Simulation summary

| crystal | space group | case | theory | remark | result |
|---|---|---|---|---|---|
| amorphous InGaZnO<sub>4</sub> with a low mass density of 5.24 g cm⁻³ | - | O atom (bonded to 2 Ga and 1 Zn; 2.35 Å from the defect) at an O vacancy holding two H (charge +2; as one H on metal and a hydroxyl; the missing O was bonded to 2 In and 1 Ga; nearest metals Ga at 1.8 Å, In at 2.3 Å, In at 2.4 Å, Ga at 3.2 Å and In at 3.4 Å) | HSE06 on r2SCAN geometries | such values missed their lab check; a learned potential made the glass | oxygen-17 quadrupolar coupling C_Q 5.25 MHz |
| hydrogenated amorphous silicon carbide (SiC:H) with 42% H (modelled as Si40C44H60) | - | reaction Si-H + HF → Si-F + H2 of one molecule with one Si-H bond, at one 1.48 Å bond picked as typical, with the attacked Si bonded to 1 H and 3 C, and the leaving H to 1 Si | r2SCAN on r2SCAN+rVV10 geometries | not checked against measurements; the glass is a bond-switching model | energy of the molecular precursor state relative to the gas-phase molecule plus the empty glass -0.22 eV |
| the aqueous conversion of [Cr(C3H2O4)(H2O)4]⁺ (octahedral, quartet, ligand bound by 2 carboxyl O) to [Cr(C3H3O4)(OH)(H2O)4]⁺ (octahedral, quartet, ligand bound by 1 carboxyl O, protonated at carboxyl O) | - | balanced by liquid water; ligand, in any protonation state: malonate | LC-ωPBE-D3(BJ)/SMD//B3LYP-D4 with no outer waters | not checked against measurements | Gibbs energy change under standard-state conditions at 25 °C 38.3 kJ mol⁻¹ |
| (2×2)-O/Ru(0001) (0.25 ML, hcp hollow) | - | Si atom (bonded to H and 3 N) of intact adsorbed SiH(NMe2)3, coverage 0.99 per nm² | RPBE ΔSCF on r2SCAN+rVV10 geometries | its lab check passed, but had no case like this; at best metastable, as a reacted form is lower | Si 2p3/2 core-electron binding energy (CEBE) from E<sub>F</sub> on a scale anchored to one measured line 101.35 eV |
| (101) surface of α-cristobalite SiO<sub>2</sub> at a coverage of 4.9 NH<sub>2</sub> nm⁻² | - | aniline adsorbed, 1.63 nm² cell, gas at 10 Pa | transition-state theory on r2SCAN+rVV10 | not checked against measurements; the slab has a lower form; the surface is metastable, as it has a lower form | common logarithm of the fraction of sites occupied by the intact molecule at equilibrium at 250 °C, disregarding reactions -6.6 |
| Si | - | Hf<sub>i</sub> defect, charge +2, spin 1, about C3v symmetry, nucleus: Si with 4 Si at 2.33 to 2.44 Å and 1 Hf at 2.56 Å, 2.56 Å from the atom with the most spin | PBEsol on HSE06 geometries | the ground state is unsure; the isotropic part lacks core polarization | isotropic hyperfine interaction with the ²⁹Si nucleus 1.78 MHz; ²⁹Si anisotropic HFCC A<sub>aniso</sub> (A∥ = A<sub>iso</sub> + 2A_aniso) 0.97 MHz |
| monoclinic HfO<sub>2</sub> | P2<sub>1</sub>/c | V<sub>O</sub>–F<sub>O</sub> pair, on the O site with 4 Hf neighbours at a mean 2.20 Å and the O site with 3 Hf neighbours at a mean 2.08 Å, net spin 1 μB at charge 0 and 0 μB at charge -1 | HSE06 hybrid DFT | the host also self-traps holes; such values missed their lab check | emission bandwidth at 0 K for hole capture by a center of charge -1 0.45 eV |
| gaseous ScCl | - | name: scandium monochloride | binary-encounter-Bethe (BEB) theory on Hartree-Fock orbitals with an ωB97M-V threshold | not checked against measurements; its ionization threshold is unsure; Hartree-Fock's electronic state may differ from DFT's; a ground state's spin is unsure; spin-contaminated | total electron ionization cross section at 8 eV 0.602 Å²; total electron ionization cross section at 10 eV 1.32 Å²; total electron ionization cross section at 12 eV 1.94 Å²; total electron ionization cross section at 15 eV 3.38 Å²; total electron ionization cross section at 20 eV 5.19 Å²; total electron ionization cross section at 30 eV 6.96 Å² |